First-principles data

Task: estimate the HSE06 result for the (100) face of LaAsS3 in Pna21, orthorhombic (S termination above S, from the bulk band edges).
Answer: electron affinity χ 4.04 eV

Q: What does r2SCAN give for a dilute Sn solute in NbMn2 in P63/mmc (remark: it replaces Nb; with a chemical potential of -0.17 eV for the replaced atom)?
A: The solution energy referenced to the solute's elemental chemical potential is -0.15 eV.